| Crystal | Space group | Method | Result |
|---|---|---|---|
| HfZrIn2 | P4/mmm | r2SCAN | unscreened plasma energy of free electrons 5.00 eV; least unscreened plasma energy over polarisations 4.20 eV; lowest plasmon 14.20 eV; sunlight absorbed by an opaque piece 47 %; daylight through a 10 nm film 28 %; width of hyperbolic range 0.00 eV |
| CsCdAuSe2 | Cmme | r2SCAN+rVV10 | energy above hull 0.0 meV/atom; cohesive energy 3.11 eV/atom; density 6.62 g/cm³; formation energy with spin-orbit coupling -0.832 eV/atom |